Simulation summary

## tetragonal intermetallic YPtInAl4 (P4/mmm)
r2SCAN results
volume: 19.1 Å3/atom

## orthorhombic strontium iridium germanide Sr2IrGe (Amm2)
rev-vdW-DF2 results
volume: 28.2 Å3/atom

## monoclinic Sr4GeTeI2 (P2/m), +1.5% uniaxial strain along [100]
r2SCAN results
calculated electronic band gap: 0.39 eV

## tetragonal Ca5S4Se (I4/mmm)
r2SCAN results
c13: 22.74 GPa
c33: 132.3 GPa
c44: 34.38 GPa
Voigt-Reuss-Hill Poisson ratio ν_VRH: 0.216
longitudinal wave speed cL in a polycrystal: 6.345 km/s
aggregate shear-wave velocity VS: 3.819 km/s

## orthorhombic tin oxide SnO2 (Pmn2_1)
PBEsol results
calculated electronic band gap: 0.93 eV
observed: SnO2 (rutile, P42/mnm): band gap 3.7 eV (0 K)

## rhombohedral cadmium mercury zinc sulfide Cd2HgZn2S5 (R3m)
PBEsol results
volume: 22.5 Å3/atom

## CuGaC4PN3 (R3m)
HSE06 results
remark: doubtful: it includes the strain energy of another functional's geometry
alloy formation enthalpy from the P-43m parent compounds CuGaC4N4 and CuGaC4P4: -31.97 meV per atom

## tetragonal chromium phosphide CrP (I4_1md)
HSEsol results
near-Fermi-level density of states (DOS, window half-width ≈ 0.2 eV): 0.580 states/eV per atom
⟨vF⟩: 3.730 10⁵ m/s

## tetragonal Fr2AsOCl4F (I4mm)
PET-MAD-S 1.6 (machine-learned potential) results
remark: without LO-TO splitting
top zone-centre optical mode: 820 cm^-1

## monoclinic cesium lithium tin oxide Cs2Li2SnO4 (C2/m)
PBEsol results
heat of formation: -1.68 eV atom⁻¹

## Hf2TaVC4 (I4/mmm)
rMS-RPBEl results
remark: doubtful: it includes the strain energy of another functional's geometry
heat of formation: -0.69 eV atom⁻¹

## trigonal LaPbSbO6 (P312)
r2SCAN results
static relative permittivity: 15.1

## cubic rubidium calcium magnesium fluoride Rb2CaMgF6 (Fm-3m)
HSE06 results
calculated electronic band gap: 9.09 eV

## orthorhombic copper tin sulfide Cu2SnS3 (Imm2), at 12 GPa
HSE03 results
calculated electronic band gap: 0.68 eV

## tetragonal Ga5SbAs4 (I-4)
LDA results
c13: 49.17 GPa
c33: 109.9 GPa
c44: 54.55 GPa
Voigt-Reuss-Hill Poisson ratio ν_VRH: 0.242
empirical Vickers hardness estimate: 6.507 GPa
longitudinal wave speed cL in a polycrystal: 4.800 km/s

## triclinic Hf2S4Br3Cl (P1)
HSE06+D3(BJ) results
volume: 24.3 Å3/atom